Computed values

| Formula | Space group | System | lab value | Functional | Remark | Formation energy [eV/atom] |
|---|---|---|---|---|---|---|
| niccolite (NiAs) | - | - | formation enthalpy = -72 kJ/mol (hexagonal, 298 K) | DFT (PBEsol) | - | -0.33 |
| ε-Lu2S3 | - | - | - | DFT (PBEsol) | - | -2.03 |
| WMoTe2S2 | - | sheet | - | SevenNet-l3i5 (machine-learned potential) | - | -0.49 |
| TlInTe5 | I-4 | - | - | SCAN | - | -0.16 |
| tantalum molybdenum oxide Ta2Mo2O11 | No. 166 | - | - | DFT-LDA | doubtful: it includes the strain energy of another functional's geometry | -2.68 |
| ordered MnS0.5Te0.5 | No. 160 | - | - | PET-OMat-S (machine-learned potential) | - | -0.25 |
| CoNiSi4 | C2/m | - | - | DFT-LDA | doubtful: it includes the strain energy of another functional's geometry | -0.49 |
| MnP-type PdSn | - | - | - | DFT (PBEsol) | - | -0.57 |
| Zr2Hf2CN3 | No. 139 | - | - | PET-OMAD-S (machine-learned potential) | - | -1.75 |
| vanadium fluoride VF4 | No. 14 | - | formation enthalpy = -1343 kJ/mol (298 K) | PBE+D3(BJ) | - | -2.71 |
| In6P4SbAs | No. 6 | - | - | PET-OMat-S (machine-learned potential) | - | -0.19 |
| HfZrGe2O8 | P422 | - | - | DFT (PBEsol) | - | -2.63 |
| Ga6Sb4AsP | No. 8 | - | - | AM05 | doubtful: it includes the strain energy of another functional's geometry | -0.19 |
| In3GaPSb3 | No. 38 | - | - | vdW-DF-cx | - | -0.04 |
| Hf3As2S3 | No. 189 | - | - | MACE-MPA-0 (machine-learned potential) | - | -1.10 |
| ordered In0.5Ga0.5P | No. 156 | - | - | PET-OMat-S (machine-learned potential) | - | -0.29 |